First-principles data

Compound; System; Method; Remark; Result
a-InGaZnO (In:Ga:Zn = 1:1:2); "O atom (bonded to 1 In, 1 Ga and 2 Zn; to 1 In, 1 Ga and 1 Zn without the defect; 3.95 Å from the defect) at an O vacancy holding one H (charge +1; as H on metal; the missing O was bonded to 2 In and 2 Zn; nearest metals In at 1.9 Å, Zn at 2.5 Å, In at 2.6 Å, Zn at 3.0 Å and Zn at 3.4 Å)"; HSE06 on r2SCAN geometries; "such values missed their lab check; a learned potential made the glass"; C_Q (e²qQ/h) of ¹⁷O -2.93 MHz
low-density a-InGaZnO₄ (ρ = 5.24 g/cm³); "O atom (bonded to 2 In, 1 Ga and 1 Zn; 3.06 Å from the defect) at an O vacancy holding one H (charge +1; as H on metal; the missing O was bonded to 2 In and 2 Zn; nearest metals In at 2.0 Å, Zn at 2.2 Å, In at 2.2 Å, Zn at 2.3 Å and Ga at 3.4 Å)"; r²SCAN; "such values missed their lab check; a learned potential made the glass"; "C_Q (e²qQ/h) of ¹⁷O -2.57 MHz; η_Q 0.84"
amorphous In-Ga-Zn oxide (In:Ga:Zn = 2:1:1); O atom (bonded to 3 In and 1 Zn at 2.04 to 2.23 Å), defect-free, quenched sample 6; HSE06 on r2SCAN geometries; "such values missed their lab check; a learned potential made the glass"; C_Q (e²qQ/h) of ¹⁷O -1.95 MHz
amorphous In-Ga-Zn oxide (In:Ga:Zn = 1:3:2); O atom (bonded to 1 In, 1 Ga and 1 Zn at 1.91 to 2.02 Å), defect-free, quenched sample 1; HSE06 on r2SCAN geometries; "such values missed their lab check; a learned potential made the glass"; C_Q (e²qQ/h) of ¹⁷O 5.30 MHz
amorphous In-Ga-Zn oxide (In:Ga:Zn = 2:2:1); "O atom (bonded to 3 In and 1 Zn; 3.24 Å from the defect) at interstitial H (charge -1; as H on metal; nearest metals In at 1.9 Å, In at 2.0 Å, Zn at 2.5 Å, Ga at 2.7 Å and Zn at 3.1 Å)"; r²SCAN; "such values missed their lab check; a learned potential made the glass; usually not the lowest form at this charge; includes a lasting rearrangement of the glass"; "C_Q (e²qQ/h) of ¹⁷O -3.16 MHz; η_Q 0.17"
amorphous In-Ga mixed oxide with a molar In-to-Ga ratio of 1:1; "O atom (bonded to 2 In and 2 Ga; 2.72 Å from the defect) at an O vacancy holding two H (charge 0; as two H on metals; the missing O was bonded to 1 In and 2 Ga; nearest metals Ga at 1.9 Å, Ga at 2.0 Å, In at 2.2 Å, In at 3.2 Å and Ga at 3.2 Å)"; HSE06 on r2SCAN geometries; "such values missed their lab check; a learned potential made the glass"; C_Q (e²qQ/h) of ¹⁷O -1.71 MHz
amorphous Ga2O3; O atom (bonded to 3 Ga at 1.84 to 1.87 Å), defect-free, quenched sample 4; r²SCAN; "such values missed their lab check; a learned potential made the glass"; "C_Q (e²qQ/h) of ¹⁷O 5.83 MHz; η_Q 0.13"
a-InGaZnO (In:Ga:Zn = 3:1:2); O atom (bonded to 2 In, 1 Ga and 1 Zn at 1.90 to 2.31 Å), melt-quench model no. 5, without defects; r2SCAN with semicore states; "such values missed their lab check; a learned potential made the glass"; C_Q (e²qQ/h) of ¹⁷O -3.22 MHz
amorphous Ga-Zn mixed oxide with a molar Ga-to-Zn ratio of 1:2; "O atom (bonded to 1 Ga and 3 Zn; 3.41 Å from the defect) at an O vacancy (charge 0; the missing O was bonded to 1 Ga and 2 Zn; nearest metals Zn at 1.4 Å, Ga at 1.5 Å, Zn at 2.2 Å, Ga at 3.2 Å and Ga at 3.5 Å)"; LAK on r2SCAN geometries; "such values missed their lab check; a learned potential made the glass"; C_Q (e²qQ/h) of ¹⁷O 2.50 MHz
amorphous In-Zn mixed oxide with a molar In-to-Zn ratio of 5:1; "O atom (bonded to 4 In; 3.50 Å from the defect) at interstitial H (charge -1; as a hydroxyl; nearest metals In at 2.6 Å, In at 2.7 Å, In at 2.8 Å, In at 2.9 Å and In at 2.9 Å)"; r²SCAN; "such values missed their lab check; a learned potential made the glass; it may ionize in a larger cell; metals trap two of the electrons, and in HSE06 such forms are almost never as stable as charge +1; includes a lasting rearrangement of the glass"; "C_Q (e²qQ/h) of ¹⁷O -2.48 MHz; η_Q 0.40"
amorphous In₂O₃; O atom (bonded to 4 In at 2.05 to 2.28 Å), melt-quench model no. 2, without defects; LAK on r2SCAN geometries; "such values missed their lab check; a learned potential made the glass"; C_Q (e²qQ/h) of ¹⁷O -2.10 MHz
amorphous In-Ga oxide (In:Ga = 3:1); "O atom (bonded to 4 In; 3.39 Å from the defect) at an O vacancy (charge 0; the missing O was bonded to 3 In and 1 Ga; nearest metals In at 1.9 Å, In at 2.2 Å, In at 2.5 Å, Ga at 3.1 Å and Ga at 3.5 Å)"; r²SCAN; "such values missed their lab check; a learned potential made the glass; it may ionize in a larger cell; includes a lasting rearrangement of the glass"; "C_Q (e²qQ/h) of ¹⁷O -2.03 MHz; η_Q 0.48"